We ran r2SCAN+rVV10 with HSE06 band edges on the point defect H$_{i}$ in ScYRb$_2$Te$_4$ [#10] (in the growth that favours it most) (remark: further charges may be stable) and found that its ΔE$_f$(q = +1) with the Fermi energy at the VBM is 1.14 eV and its ΔE$_f$(q = -1) with the Fermi energy at the VBM is 2.77 eV. We ran r2SCAN with HSE06 band edges on the point defect Nb$_{W}$ in kiddcreekite (WSnCu$_6$S$_8$) (in the growth that favours it most) and found that its ΔE$_f$(q = 0) with the Fermi energy at the VBM is 0.98 eV and its ΔE$_f$(q = -1) with the Fermi energy at the VBM is 1.20 eV. We ran r2SCAN with HSE06 band edges on the point defect Mg$_{Cu}$ in CuLa$_3$SiS$_7$ [#173] (in the growth that favours it most) and found that its ΔE$_f$(q = +1) with the Fermi energy at the VBM is -1.11 eV and its ΔE$_f$(q = 0) with the Fermi energy at the VBM is 1.50 eV. When the point defect V$_{Ga}$ in GaCd$_2$AgS$_4$ [#121] (in the growth that favours it most) is calculated with r2SCAN with HSE06 band edges (remark: further charges may be stable), the ΔE$_f$(q = -3) with the Fermi energy at the VBM is 7.05 eV. We ran r2SCAN with HSE06 band edges on F on S's site in BaAgScS3 [Pnma] (site 4c at 0.41 0.25 0.07, in the growth that favours it most) and found that its ΔE$_f$(q = +1) with the Fermi energy at the VBM is 0.42 eV and its ΔE$_f$(q = 0) with the Fermi energy at the VBM is 2.27 eV. We ran r2SCAN with HSE06 band edges on Al vacancy in Ca11Al14O32 [C2] (site 2a at 0 0.74 0, in the growth that favours it most) (remark: further charges may be stable) and found that its ΔE$_f$(q = +3) with the Fermi energy at the VBM is 5.75 eV, its ΔE$_f$(q = +1) with the Fermi energy at the VBM is 5.59 eV, its ΔE$_f$(q = 0) with the Fermi energy at the VBM is 6.67 eV, its ΔE$_f$(q = -1) with the Fermi energy at the VBM is 8.47 eV, its ΔE$_f$(q = -2) with the Fermi energy at the VBM is 10.76 eV and its ΔE$_f$(q = -3) with the Fermi energy at the VBM is 14.59 eV. We ran r2SCAN with HSE06 band edges on La vacancy in La3GaO6 [Cmc21] (site 8b at 0.19 0.39 0.04, in the growth that favours it most) and found that its ΔE$_f$(q = -3) with the Fermi energy at the VBM is 9.98 eV. When the point defect V$_{O}$ in Cu$_2$SrO$_2$ [#141] (in the growth that favours it most) is calculated with r2SCAN with HSE06 band edges (remark: further charges may be stable), the ΔE$_f$(q = -4) with the Fermi energy at the VBM is 15.49 eV.